DFT results

PBE+D3(BJ) gives BiSbSe3 (Cm) (at 4.5 GPa) a length of lattice vector a of 14.22 Å, a b-axis length of 3.919 Å, a lattice constant c of 8.681 Å, a mass per unit volume of 7.804 g/cm3, a mean nearest-neighbour distance of 2.719 Å and a minimum first-shell distance around Se of 2.646 Å. PBE gives Rb2ClBr (P4/mmm) (-1.5% biaxial strain in the (001) plane) a length of lattice vector a of 4.037 Å, a lattice constant c of 8.240 Å, a mass per unit volume of 3.541 g/cm3, a mean nearest-neighbour distance of 3.499 Å, a minimum first-shell distance around Cl of 3.478 Å and a maximum first-shell Cl–neighbour separation r_max of 3.478 Å.